compound, space group, case, functional, remark, result
rhombohedral SmNa3Br6, R-3, self-localized hole, r2SCAN+rVV10, -, polaron stabilization energy 0.85 eV; energy level above the valence band maximum 2.55 eV; distortion energy E_dist 1.70 eV
half-Heusler ZrNiSn, F-43m, self-trapped hole, r2SCAN, no self-trapped carrier was found, polaron stabilization energy 0.00 eV
monoclinic LaSbS2Br2, P21/c, self-localized hole, r2SCAN+rVV10, -, polaron stabilization energy 0.19 eV; energy level above the valence band maximum 0.77 eV; distortion energy E_dist 0.58 eV
monoclinic IrRhTi2As2, Pm, excess electron self-trapped as a small polaron, r2SCAN, no self-trapped carrier was found, polaron stabilization energy 0.00 eV
orthorhombic copper cadmium germanium sulfide, -, self-localized hole, r2SCAN, no self-trapped carrier was found, polaron stabilization energy 0.00 eV
monoclinic gallium niobate, C2/m, excess electron self-trapped as a small polaron, r2SCAN, -, polaron stabilization energy 0.35 eV; trap level below the conduction band edge 1.29 eV; distortion energy E_dist 0.94 eV; migration barrier 0.19 eV
orthorhombic ordered InAs0.25P0.75, Amm2, excess electron self-trapped as a small polaron, r2SCAN+rVV10, no self-trapped carrier was found, polaron stabilization energy 0.00 eV
orthorhombic ordered Mg0.5Zn0.5S, Pmc21, excess electron self-trapped as a small polaron, r2SCAN, no self-trapped carrier was found, polaron stabilization energy 0.00 eV